When (CH3)3CNH2 adsorbed on Ir(111) precovered with 6.8 Cl per nm² (1.03 nm² cell) is calculated with rev-vdW-DF2, the shortest bond from adsorbate N to surface Ir is 2.15 Å, the longest C-C bond length within the adsorbate is 1.54 Å and the C-N bond length within the adsorbate is 1.51 Å.
When interstitial Ta in α-Al2O3 (R-3c) (net spin 2 μB at charge -1 and 1 μB at charge -2, in a metastable form at charge -2) is calculated with HISS + one-dimensional multiphonon theory with HSE06 coupling (remark: one charge is never the lowest (negative U); the spin is unsure; other routes probably dominate; such values missed their lab check badly, and real capture can be far faster), the direct multiphonon capture cross-section at 300 K (electron capture at charge -1) is 1.7e-19 cm².
We ran optB88-vdW//rev-vdW-DF2 on Hf(CpH)Cl adsorbed on Hf/N-terminated HfN(100) (remark: the same calculation in rev-vdW-DF2 missed its lab check) and found that its formation energy (against Hf(s), CH4(g), HCl(g) and H2(g)) is 2.15 eV.
When one Sr atom on free-standing monolayer 1H-TaS2 with O in place of one S of the upper face is calculated with r2SCAN+rVV10 on rev-vdW-DF2 geometries (remark: not checked against measurements; noisy, as this method makes the sheet falsely magnetic), the barrier to pass through the sheet from where it lands (from above) is 4.35 eV and the barrier to pass through the sheet from where it lands (from below) is 3.74 eV.
When the band of the skeletal bend at Hf bonded to six O (mixed with the In-O stretch of O bonded to two Hf and In; symmetric Hf-O stretch of O bonded to two Hf and In; one mode per cell) at the reacting site after the step O-H* + InMe3 → O-InMe2* + CH4 on hydroxylated monoclinic HfO2(-111) with terminal and bridging OH densities of 2.3 and 2.3 nm⁻² respectively (computational cell 1.3 nm² in area) is calculated with r2SCAN+rVV10 (remark: noisy force constants; the product may have lower forms), the share of the named motion in the band is 21 %.
We ran r2SCAN molecular dynamics on one impact of a neutral 25 eV F atom on reconstructed amorphous SiO2 with F (θ = 0° from the surface normal, impact parameter b = 0.56 Å (F, depth 1.4 Å) and 0.92 Å (Si, depth 2.3 Å), T_slab = 0 K, depth = 0 at the topmost host atom, negative above) (remark: one trajectory, not a mean; a learned potential made the glass) and found that its distance from the projectile to its nearest atom (at 41.7 fs) is 1.87 Å, its distance from the projectile to its nearest atom (at 100.2 fs) is 1.74 Å, its distance from the projectile to its nearest atom (at 143.5 fs) is 1.63 Å, its distance from the projectile to its nearest atom (at 160.8 fs) is 1.57 Å and its distance from the projectile to its nearest atom (at 220.7 fs) is 1.61 Å.
We ran optB86b-vdW on r2SCAN geometries on Fe diffusing by the vacancy mechanism in HfC (Fm-3m, #225) (occupying the Hf lattice site, associated with a missing Hf atom) (remark: not checked against measurements) and found that its solute-vacancy binding energy (positive if they attract) is 1.23 eV.
When AlAs (F-43m, #216) (compressed along the [110] axis, cell otherwise free to relax) is calculated with r²SCAN (remark: past the first instability in r2SCAN), the transverse strain (along [001], at 14% compressive strain) is 5.7 %, the transverse strain (along [001], at 16% compressive strain) is 6.0 %, the transverse strain (along [001], at 18% compressive strain) is 5.9 %, the transverse strain (along [001], at 19% compressive strain) is 5.5 % and the transverse strain (along [001], at 20% compressive strain) is 5.2 %.